amorphous mixed oxide of indium, gallium and zinc in the atomic proportions 2:1:2, O atom (bonded to 2 In and 1 Zn; 3.95 Å from the defect) at an O vacancy holding two H (charge +2; as one H on metal and a hydroxyl; the missing O was bonded to 1 In, 1 Ga and 2 Zn; nearest metals Zn at 1.8 Å, Zn at 2.0 Å, Ga at 2.2 Å, In at 2.9 Å and Zn at 3.3 Å) by r2SCAN (remark: such values missed their lab check; a learned potential made the glass) → ¹⁷O QCC (C_Q) 4.18 MHz, EFG asymmetry parameter η 0.84
amorphous mixed oxide of indium, gallium and zinc in the atomic proportions 3:1:2, O atom (neighbours Zn at 1.83 Å (which has 3 O), Ga at 1.93 Å (5 O), In at 2.07 Å (5 O); 2.55 Å from the defect) at interstitial H (charge -1; as H on metal; nearest metals Zn at 1.7 Å, Ga at 1.8 Å, In at 2.6 Å, Ga at 3.2 Å and Zn at 3.2 Å) by r2SCAN (remark: such values missed their lab check; a learned potential made the glass; usually not the lowest form at this charge) → ¹⁷O QCC (C_Q) 3.90 MHz, EFG asymmetry parameter η 0.26
a-InGaZnO4, O atom (bonded to 1 In, 1 Ga and 2 Zn; 3.57 Å from the defect) at interstitial H (charge -1; as H on metal; nearest metals Zn at 1.7 Å, Zn at 1.7 Å, Ga at 2.8 Å, Zn at 3.4 Å and Ga at 3.5 Å) by r2SCAN (remark: such values missed their lab check; a learned potential made the glass; usually not the lowest form at this charge; includes a lasting rearrangement of the glass) → ¹⁷O QCC (C_Q) 2.93 MHz, EFG asymmetry parameter η 0.72
amorphous mixed oxide of indium, gallium and zinc in the atomic proportions 1:1:4, O atom (bonded to 3 In; to 3 In and 1 Zn without the defect; 2.49 Å from the defect) at interstitial H (charge -1; as H on metal; nearest metals Zn at 1.6 Å, Zn at 1.8 Å, In at 2.9 Å, Zn at 3.0 Å and In at 3.3 Å) by LAK on r2SCAN geometries (remark: such values missed their lab check; a learned potential made the glass; usually not the lowest form at this charge) → ¹⁷O QCC (C_Q) 4.15 MHz
amorphous mixed oxide of indium, gallium and zinc in the atomic proportions 10:1:1, O atom (bonded to 3 In; 3.83 Å from the defect) at interstitial H (charge +1; as a hydroxyl; nearest metals In at 2.6 Å, In at 2.7 Å, In at 2.7 Å, Ga at 2.9 Å and In at 3.0 Å) by r2SCAN (remark: such values missed their lab check; a learned potential made the glass) → ¹⁷O QCC (C_Q) 2.23 MHz, EFG asymmetry parameter η 0.36
amorphous In-Ga-Zn oxide (In:Ga:Zn = 5:1:6), O atom (bonded to 2 In and 1 Zn; 3.53 Å from the defect) at an O vacancy (charge 0; the missing O was bonded to 2 In and 2 Zn; nearest metals In at 1.6 Å, Zn at 1.8 Å, Zn at 2.1 Å, In at 2.3 Å and Ga at 3.7 Å) by r2SCAN (remark: such values missed their lab check; a learned potential made the glass) → ¹⁷O QCC (C_Q) 4.71 MHz, EFG asymmetry parameter η 0.55
amorphous InZnO_x (In/Zn = 1/2), O atom (bonded to 1 In and 2 Zn; 2.60 Å from the defect) at interstitial H (charge -1; as H on metal; nearest metals Zn at 1.6 Å, In at 1.9 Å, Zn at 2.7 Å, Zn at 2.8 Å and Zn at 2.8 Å) by LAK on r2SCAN geometries (remark: such values missed their lab check; a learned potential made the glass; the structure isn't a minimum in HSE06; usually not the lowest form at this charge) → ¹⁷O QCC (C_Q) 3.07 MHz
a-Ga2O3, O atom (bonded to 3 Ga at 1.85 to 1.92 Å) (the higher in coupling of 2 such), sample 4, generated by quenching, no defect introduced by HSE06 on r2SCAN geometries (remark: such values missed their lab check; a learned potential made the glass) → ¹⁷O QCC (C_Q) 6.54 MHz
amorphous InZnO_x (In/Zn = 1/5), O atom (bonded to 2 In and 1 Zn; 3.44 Å from the defect) at an O vacancy holding one H (charge -1; as H on metal; the missing O was bonded to 3 In; nearest metals In at 2.1 Å, In at 2.1 Å, In at 2.3 Å, In at 3.5 Å and Zn at 3.5 Å) by r2SCAN (remark: such values missed their lab check; a learned potential made the glass; it may ionize in a larger cell; metals trap two of the electrons, and in HSE06 such forms are almost never as stable as charge +1) → ¹⁷O QCC (C_Q) 5.30 MHz, EFG asymmetry parameter η 0.42
amorphous mixed oxide of indium, gallium and zinc in the atomic proportions 1:4:1, O atom (neighbours Ga at 1.86 Å (which has 4 O), Ga at 1.88 Å (4 O), Zn at 1.99 Å (3 O); 2.93 Å from the defect) at an O vacancy holding one H (charge +1; as H on metal; the missing O was bonded to 1 In and 2 Ga; nearest metals Zn at 2.0 Å, In at 2.3 Å, Ga at 2.7 Å, Ga at 3.1 Å and Ga at 3.4 Å) by LAK on r2SCAN geometries (remark: such values missed their lab check; a learned potential made the glass; includes a lasting rearrangement of the glass) → ¹⁷O QCC (C_Q) 4.26 MHz, EFG asymmetry parameter η 0.32
amorphous InGaO_x (In/Ga = 2/1), O atom (bonded to 2 In and 2 Ga; 3.28 Å from the defect) at interstitial H (charge +1; as a hydroxyl; nearest metals Ga at 2.3 Å, Ga at 2.5 Å, In at 2.7 Å, In at 3.1 Å and In at 3.3 Å) by r2SCAN (remark: such values missed their lab check; a learned potential made the glass; includes a lasting rearrangement of the glass) → ¹⁷O QCC (C_Q) 2.75 MHz, EFG asymmetry parameter η 0.47
amorphous InZnO_x (In/Zn = 1/3), O atom (neighbours Zn at 1.94 Å (which has 4 O), Zn at 1.96 Å (3 O), Zn at 2.16 Å (5 O), In at 2.27 Å (6 O); 2.52 Å from the defect) at an O vacancy (charge +2; the missing O was bonded to 1 In and 3 Zn; nearest metals Zn at 2.1 Å, In at 2.2 Å, Zn at 2.3 Å, Zn at 2.4 Å and In at 3.4 Å) by LAK on r2SCAN geometries (remark: such values missed their lab check; a learned potential made the glass; includes a lasting rearrangement of the glass) → ¹⁷O QCC (C_Q) 3.41 MHz, EFG asymmetry parameter η 0.60